Calculated properties

## wurtzite SiGe [P63mc], at 4 GPa
PET-MAD-S 1.6 (machine-learned potential) results
lowest optical phonon at the zone centre (negative if imaginary): 76.54 cm⁻¹

## AuLaO2 [R-3m]
r²SCAN results
lowest optical phonon at the zone centre (negative if imaginary): 82.33 cm⁻¹
mean electronic relative permittivity: 4.750
long-wavelength refractive index (mean over directions): 2.179
birefringence (extraordinary less ordinary index): -0.020

## VHf2S3Te3 [P3m1]
r2SCAN+rVV10 results
lowest optical phonon at the zone centre (negative if imaginary): -54.13 cm⁻¹

## aluminum tetraoxycarbide (Al4CO4) [Cmc2_1], +2.25% uniaxial deformation along [001], cell otherwise fixed
CHGNet 0.3.0 (machine-learned potential) results
lowest optical phonon at the zone centre (negative if imaginary): 111.0 cm⁻¹

## CaF2-type nickel disilicide, biaxially strained by +1.2% in the (111) plane
DFT-LDA results
lowest optical phonon at the zone centre (negative if imaginary): 298.2 cm⁻¹

## NO2 [P-1], at 8 GPa
optPBE-vdW results
lowest optical phonon at the zone centre (negative if imaginary): 131.9 cm⁻¹

## Al5P4Sb [I-4], biaxially strained by -3% in the (001) plane
GGA-PBEsol results
lowest optical phonon at the zone centre (negative if imaginary): 108.9 cm⁻¹
mean lattice thermal conductivity at 300 K: 22.82 W/(m K)
lattice thermal conductivity across the c axis at 300 K: 22.71 W/(m K)
lattice thermal conductivity along the c axis at 300 K: 23.02 W/(m K)
mean lattice thermal conductivity at 300 K with a single isotope of each element: 23.03 W/(m K)

## Al3In2P5 [R3m]
PET-OMat-S (machine-learned potential) results
lowest optical phonon at the zone centre (negative if imaginary): 43.28 cm⁻¹
mean lattice thermal conductivity at 300 K: 28.23 W/(m K)
lattice thermal conductivity across the c axis at 300 K: 34.80 W/(m K)
lattice thermal conductivity along the c axis at 300 K: 15.09 W/(m K)
mean lattice thermal conductivity at 300 K with a single isotope of each element: 28.30 W/(m K)

## tetraarsenic triselenide (As4Se3) [R-3m], at 6 gigapascals
r2SCAN+D3(BJ) results
lowest optical phonon at the zone centre (negative if imaginary): 46.75 cm⁻¹

## SbS2 [C2/m], +0.5% biaxial strain in the (001) plane
PET-MAD-S 1.6+D3(BJ) (machine-learned potential) results
lowest optical phonon at the zone centre (negative if imaginary): 50.33 cm⁻¹

## L12 Rh3Zr [Pm-3m], biaxially strained by +3.6% in the (111) plane
DFT-LDA results
lowest optical phonon at the zone centre (negative if imaginary): 113.5 cm⁻¹

## AlW2 [I4/mmm]
DFT-LDA results
lowest optical phonon at the zone centre (negative if imaginary): 148.7 cm⁻¹

## CsClF6 [R-3]
GGA-PBEsol results
lowest optical phonon at the zone centre (negative if imaginary): 36.58 cm⁻¹

## Pb2Cu2ScCa [P-3m1]
HSE results
lowest optical phonon at the zone centre (negative if imaginary): 54.04 cm⁻¹

## beryllium sulfide (BeS) [P-3m1]
rVV10 results
lowest optical phonon at the zone centre (negative if imaginary): 159.4 cm⁻¹

## SbSO [I4/mmm], -2% uniaxial strain parallel to [110]
AM05 results
lowest optical phonon at the zone centre (negative if imaginary): 45.56 cm⁻¹

## W2NbTiN4 [Pmm2]
GGA-PBEsol results
lowest optical phonon at the zone centre (negative if imaginary): 112.4 cm⁻¹
electron-phonon coupling constant λ: 0.529
electrons' mean free path at 300 K: 4.113 nm

## In3Zr [I4/mmm], biaxially strained by +1.2% in the (001) plane
r²SCAN results
lowest optical phonon at the zone centre (negative if imaginary): 75.86 cm⁻¹

## AuTi3 [P4/mmm]
EAM (force field) results
remark: doubtful: it relaxed to a cell whose proportions differ from the given one's by over 8%
lowest optical phonon at the zone centre (negative if imaginary): 79.42 cm⁻¹

## SnGe7C2 [I-4m2], biaxially strained by -1% in the (100) plane
r²SCAN results
lowest optical phonon at the zone centre (negative if imaginary): 35.92 cm⁻¹

## delafossite CuScO2 [R-3m], -2.4% uniaxial deformation along [1-100], cell otherwise fixed
r2SCAN+D3(BJ)-ATM results
lowest optical phonon at the zone centre (negative if imaginary): 136.2 cm⁻¹
mean electronic relative permittivity: 5.598
long-wavelength refractive index (mean over directions): 2.366

## Pt3RhHf2 [P4mm], keeping the Hf2RhAu3 lattice
GGA-PBEsol results
lowest optical phonon at the zone centre (negative if imaginary): 54.40 cm⁻¹

## Zn6SeTe5 [R3]
r²SCAN results
lowest optical phonon at the zone centre (negative if imaginary): 44.24 cm⁻¹
mean electronic relative permittivity: 7.485
long-wavelength refractive index (mean over directions): 2.736

## TiIr2Al [Fm-3m]
r²SCAN results
lowest optical phonon at the zone centre (negative if imaginary): 47.42 cm⁻¹